Simulation summary

We ran HISS on a (010)-oriented surface of BiInTe (space group Pnma) (t_film = 8.9 Å) and found that its electron affinity (EA) is 4.35 eV. When a neutral Ti vacancy in Ti6PtAu (space group Pm-3) (32-atom cell, from the pure elements) is calculated with HSE (remark: doubtful: it includes the strain energy of another functional's geometry), the formation energy E_f is 2.65 eV. We ran SevenNet-l3i5 (machine-learned potential) on a Sr atom occupying a La lattice site in SnGa3Zn4La2 (space group C222) (site fraction 1/6) and found that its substitution energy E_sub is 0.66 eV. When a neutral N vacancy in AuPtCa2N (space group P4/mmm) (30-atom simulation cell, with respect to the elemental phases) is calculated with HSE (remark: doubtful: it includes the strain energy of another functional's geometry), the formation energy E_f is 0.74 eV. We ran r²SCAN+SOC on a neutral La-on-In antisite in LaPd9In2 (space group P4/mmm) (24-atom cell, from the pure elements) (remark: doubtful: it includes the strain energy of another functional's geometry) and found that its formation energy E_f is -1.53 eV. When a (111)-oriented surface of Mn8N (space group Fm-3m) (t_film = 8.2 Å) is calculated with PBEsol+DMFT, the calculated energy gap is 0.00 eV. When MgZn2SeTe2 (space group P3m1) is calculated with r²SCAN, the lattice parameter a is 4.289 Å and the unit cell dimension c is 10.58 Å. When Cu3PtZn (space group C2/c) is calculated with r²SCAN, the DOS within ~0.4 eV of EF is 0.309 states/eV per atom.